formula & space group & system & functional & remark & result \\
\hline
acetic acid adsorbed on α-cristobalite SiO2(101) with 4.9 Si-CH3 per nm² & - & not dissociated, surface concentration 0.61E14 cm-2 & r2SCAN+rVV10 & - & shortest hydrogen bond (O-H···O, from the adsorbate's H to the acceptor) 1.80 Å; largest change in O-H bond length on adsorption 0.016 Å; largest change in C-O bond length on adsorption -0.014 Å; largest change in C-H bond length on adsorption 0.007 Å \\
amorphous Si3N4 with 4.3 F and 4.3 NH per nm² & - & reaction HfCl4 → HfCl3* + Cl* (opening one of the surface's Si-N bonds), 1.16 nm² cell & r2SCAN+rVV10 & this method missed its lab check on barriers; its edge-sharing tetrahedra may be unusually reactive; one patch of a glass that a learned potential made; the saddle covers only part of the step; the slab has a lower form & activation barrier (from the adsorbed state) 1.23 eV; transition-state energy (relative to the separated reactants) 0.26 eV \\
amorphous phase of In-Ga-Zn-O with 1:2:1 cation stoichiometry & - & O atom (neighbours Ga at 1.85 Å (which has 4 O), Ga at 1.96 Å (4 O), In at 2.11 Å (6 O); 3.69 Å from the defect) at interstitial H (charge -1; as H on metal; nearest metals Zn at 1.6 Å, Ga at 1.8 Å, In at 3.1 Å, Ga at 3.2 Å and Ga at 3.2 Å) & HSE06 ΔSCF on r2SCAN geometries & not checked against measurements; a learned potential made the glass; usually not the lowest form at this charge; without the cell's charged background, about 0.2 eV higher per unit of positive charge & core-level O 1s binding-energy shift (relative to its element's mean in the defect-free film) -0.74 eV \\
amorphous In-Ga-Zn oxide (In:Ga:Zn = 1:1:4) & - & Ga atom (bonded to 4 O at 1.82 to 1.88 Å) (the higher in coupling of 2 such), defect-free, quenched sample 4 & HSE06 on r2SCAN geometries & such values missed their lab check; a learned potential made the glass & quadrupole coupling C_Q of ⁷¹Ga 13.8 MHz \\
transfer of one N(CH$_3$)$_2$ ligand from adsorbed Al(N(CH$_3$)$_2$)(C$_2$H$_5$) to the Al-terminated γ-TiAl(110) surface to leave adsorbed Al(C$_2$H$_5$) & - & - & harmonic transition-state theory on optB88-vdW//rev-vdW-DF2 & the same calculation in rev-vdW-DF2 missed its lab check on barriers & log10 of the forward rate constant in s⁻¹ (200 °C) 6.0; log10 of the forward rate constant in s⁻¹ (300 °C) 7.3; log10 of the forward rate constant in s⁻¹ (400 °C) 8.3; log10 of the backward rate constant in s⁻¹ (300 °C, per site at unit coverages) 8.8 \\
O vacancy near the interface of Hf$_{0.5}$Zr$_{0.5}$O$_2$/SiO$_2$ on Si(001) & - & 0.9 Å into the amorphous Hf0.5Zr0.5O2 from interface 3, the second interface of SiO2 with Hf0.5Zr0.5O2, at a site bonded to 1 Si + 2 Zr & DFT-HSE06 & one site in one model; this method missed its lab check & effective correlation energy U (charge 0) 1.63 eV \\
C & Fd-3m & interstitial H, net spin 0 μB at charge +1 and 1 μB at charge 0 & DD-r2SCAN & such values missed their lab check & vertical emission energy if radiative (electron capture at charge +1) 3.08 eV; vertical photoionization energy (electron release from charge 0) 4.24 eV; vertical emission energy if radiative (hole capture at charge 0) 1.34 eV; vertical photoionization energy (hole release from charge +1) 2.51 eV \\
diamond cubic silicon & - & interstitial Hf, charge 0, spin 1, about C3v symmetry, nucleus: Si with 4 Si at 2.31 to 2.36 Å, 4.83 Å from the atom with the most spin, mean of 3 alike & PBEsol on HSE06 geometries & the ground state is unsure; sensitive to the k-mesh; the isotropic part lacks core polarization & isotropic ²⁹Si hyperfine coupling a -10.7 MHz; axial ²⁹Si hyperfine coupling b (A∥ = a + 2b) -0.49 MHz \\
sinoite (disilicon dinitride oxide) & - & In interstitial migration, path: the lowest for long-range travel along one line, charge +1 & DFT-HSE06 & not checked against measurements & lowest principal value of the saddle's elastic dipole less the ground state's orientation average (positive if it expands the crystal) -4.8 eV; middle principal value of the saddle's elastic dipole less the ground state's orientation average (positive if it expands the crystal) 0.0 eV; highest principal value of the saddle's elastic dipole less the ground state's orientation average (positive if it expands the crystal) 8.4 eV \\
unsupported 8-cation-layer ZrO$_2$ ($\bar{1}$01) slab cleaved from the monoclinic P21/c phase & - & uncapped, biaxial strain: +3% & r2SCAN+rVV10 & not checked against measurements & in-plane stress along the cell's 5.39 Å edge (of the equally strained bulk crystal, positive if tensile) 11.36 GPa; in-plane stress perpendicular to the cell's 5.39 Å edge (of the equally strained bulk crystal, positive if tensile) 9.85 GPa; in-plane shear stress magnitude along the cell's 5.39 Å edge (of the equally strained bulk crystal) 0.02 GPa; surface stress along the cell's 5.39 Å edge (positive if tensile) -4.63 N/m; surface stress perpendicular to the cell's 5.39 Å edge (positive if tensile) 0.91 N/m; magnitude of the shear surface stress along the cell's 5.39 Å edge 0.02 N/m \\
metal-insulator-metal stack (monoclinic HfO$_2$(001), TaC(001) electrodes) & - & mean line of the regular C atoms inside the electrode in a stack & r2SCAN ΔSCF & one small model of the interface & core-level C 1s binding energy (from the Fermi level, calibrated to one measured line) 283.01 eV \\
clean (110) surface of molybdenum & - & reaction MoO2(acac)2 → MoO(acac)2* + O* (MoO2(acac)2 = bis(acetylacetonato)dioxomolybdenum) at a full inhibitor layer of acetylacetone (enol) (bound by Hacac → C5H7O2* + ½ H2; 3.3 per nm²), supercell area of 1.54 nm² & rev-vdW-DF2//r2SCAN+rVV10 & not checked against measurements; the inhibitors move aside, over an unknown barrier & reaction energy (from the separated reactants to the adsorbed products) -0.11 eV \\